When the Mg–C complex (Mg_Al–C_O) in α-aluminum(III) oxide (lowest formation energy configuration for each q) is calculated with HSE06 hybrid DFT (remark: the supercell may bias an open shell's anisotropy; not checked against measurements), the thermodynamic transition level ε(0/-1) relative to the valence band maximum at a hydrostatic volumetric strain of -1.5% is 3.398 eV, the thermodynamic transition level ε(0/-1) relative to the valence band maximum at a hydrostatic volumetric strain of +1.5% is 3.368 eV, the (0/-1) charge transition level above the VBM at +2% biaxial strain in the (001) plane is 3.343 eV, the defect level E(0/-1) − Ev in the most stable orientation, uniaxially stressed along [100] to -1% strain is 3.352 eV and the defect level E(0/-1) − Ev in the most stable orientation, uniaxially stressed along [100] to +1% strain is 3.391 eV.
When Sn on P's site in zinc-blende GaP in F-43m (in its lowest form at each charge) is calculated with HSE06 hybrid DFT (remark: not checked against measurements), the thermodynamic transition level ε(0/-1) relative to the valence band maximum at a hydrostatic volumetric strain of -1.5% is 0.543 eV, the thermodynamic transition level ε(0/-1) relative to the valence band maximum at a hydrostatic volumetric strain of +1.5% is 0.545 eV, the (0/-1) transition level above the valence band maximum under -2% biaxial (001) in-plane strain, for the lowest-energy orientation is 0.523 eV, the (0/-1) transition level above the valence band maximum under +2% biaxial (001) in-plane strain, for the lowest-energy orientation is 0.457 eV, the defect level E(0/-1) − Ev in the most stable orientation, uniaxially stressed along [110] to -1% strain is 0.522 eV and the defect level E(0/-1) − Ev in the most stable orientation, uniaxially stressed along [110] to +1% strain is 0.531 eV.
We ran HSE06 hybrid DFT on Ga on Si's site next to Mg on Si's site in 4H-SiC in P63mc (in its lowest form at each charge) (remark: the spin is unsure; not checked against measurements) and found that its thermodynamic transition level ε(0/-1) relative to the valence band maximum at a hydrostatic volumetric strain of -1.5% is 0.669 eV, its thermodynamic transition level ε(0/-1) relative to the valence band maximum at a hydrostatic volumetric strain of +1.5% is 0.663 eV, its (0/-1) charge transition level above the VBM at -2% biaxial strain in the (001) plane is 0.491 eV, its (0/-1) charge transition level above the VBM at +2% biaxial strain in the (001) plane is 0.619 eV, its defect level E(0/-1) − Ev in the most stable orientation, uniaxially stressed along [100] to -1% strain is 0.575 eV and its defect level E(0/-1) − Ev in the most stable orientation, uniaxially stressed along [100] to +1% strain is 0.633 eV.
We ran HSE06 hybrid DFT on the H–Hf complex (H_i–Hf_Ga) in beta-gallium sesquioxide in No. 12 (lowest formation energy configuration for each q) (remark: the pair may not be bound; not checked against measurements) and found that its thermodynamic transition level ε(+2/0) relative to the valence band maximum at a hydrostatic volumetric strain of -1.5% is 3.857 eV, its thermodynamic transition level ε(+2/0) relative to the valence band maximum at a hydrostatic volumetric strain of +1.5% is 3.846 eV, its (+2/0) charge transition level above the VBM at -2% biaxial strain in the (001) plane is 3.916 eV, its (+2/0) charge transition level above the VBM at +2% biaxial strain in the (001) plane is 3.696 eV, its thermodynamic transition level ε(+2/0) relative to the valence band maximum, uniaxial stress along [100] giving -1% strain is 3.868 eV and its thermodynamic transition level ε(+2/0) relative to the valence band maximum, uniaxial stress along [100] giving +1% strain is 3.834 eV.
We ran HSE06 hybrid DFT on Cu at the B position in zincblende BAs (most stable configuration of each charge state) (remark: the spin is unsure; not checked against measurements) and found that its thermodynamic transition level ε(0/-1) relative to the valence band maximum at a hydrostatic volumetric strain of -1.5% is 0.436 eV, its thermodynamic transition level ε(0/-1) relative to the valence band maximum at a hydrostatic volumetric strain of +1.5% is 0.437 eV, its (0/-1) transition level above the valence band maximum under -2% biaxial (001) in-plane strain, for the lowest-energy orientation is 0.424 eV, its (0/-1) transition level above the valence band maximum under +2% biaxial (001) in-plane strain, for the lowest-energy orientation is 0.174 eV and its defect level E(0/-1) − Ev in the most stable orientation, uniaxially stressed along [110] to +1% strain is 0.416 eV.